Computed values

Within DFT (LDA), Cl substituting for S in Hf2TiSSe5 (P3m1) (1 in 4) (remark: doubtful: it includes the strain energy of another functional's geometry) is found to have a substitution energy of -0.3 eV.
SnTiZr₂O₈ (Pmma) was studied in rigid-ion Morse (force field), where its volume equals 12 Å³ per atom.
Within DFT-HSE06, a neutral Au vacancy in SrAu3Ag2 (P6/mmm) (36-atom cell, from the pure elements) (remark: doubtful: it includes the strain energy of another functional's geometry) is found to have a formation energy of 1.0 eV.
Within BEEF-vdW, the (001) facet of Ni₂Co (I4₁/amd) (film 15.5 angstroms in thickness) is found to have a net magnetic moment of 1.0 μB per atom.
Within DFT-HSE06, the (110) facet of Cr₃Ca₂O₈ (C2/m) (film 10.2 angstroms in thickness) (remark: doubtful: the cells may be in different spin or electronic states, so their differences needn't come from the stated change) is found to have an electron affinity of 4.7 eV.
The (010) facet of BiFePb₂O₆ (C2/m) (film 11.3 angstroms in thickness) was studied in DFT-PBEsol (remark: not the ground state), where its ionization potential equals 5.3 eV.
Within DFT-r2SCAN, Si substituting for Al (site 2 of 3) in MnAl6 (Cmcm) (8.33% Si) is found to have a density of states within about 0.4 eV of the Fermi level of 0.323 states/eV per atom.
Within r2SCAN+rVV10, NiMgP (P4/nmm) is found to have a density of states within about 0.4 eV of the Fermi level of 0.522 states/eV per atom.
The (110) facet of Ga₂ZnBa₈ (C2/m) (film 11.0 angstroms in thickness) was studied in DFT-r2SCAN, where its work function equals 2.2 eV.
Mg substituting for Zn in Zn2SiO4 (I-42d) (1 in 8) was studied in DFT-HSE06, where its computed widest gap near the Fermi level equals 4.796 eV and its computed gap between filled and empty levels equals 4.796 eV. Experiment gives undoped Zn2SiO4 (willemite, R-3) a band gap of 5.4 eV.
The (100) facet of AlVO₃ (P2₁/m) (film 9.8 angstroms in thickness) was studied in vdW-DF2 (remark: not the ground state), where its electron affinity equals 4.7 eV.
The (100) surface of Ni4Cu3Zn (I4/mmm) (7.9 Å film) was studied in DFT-r2SCAN (remark: doubtful), where its density of states within about 0.2 eV of the Fermi level equals 1.380 states/eV per atom.
The (010) surface of BaScAuSe3 (P21/m) (4.1 Å film) was studied in DFT-HSE06, where its computed smallest direct gap equals 2.606 eV.
Within DFT-r2SCAN, a neutral Y vacancy (site 1 of 2) in YScN2 (P-3m1) (48-atom cell) (remark: doubtful: the moment doesn't fit the electron count, so bands are partly filled on this k-mesh) is found to have a net spin moment of the cell of 2.625 μB and a largest spin moment on one atom of 0.347 μB.
Within rev-vdW-DF2, a neutral Zn vacancy (site 2 of 7) in HgZn7SeTe7 (Pm) (32-atom cell, from the pure elements) (remark: doubtful: it includes the strain energy of another functional's geometry) is found to have a formation energy of 1.9 eV.
Mo₈WTa₃ (Immm) was studied in DFT-r2SCAN, where its formation energy equals -0.1 eV per atom.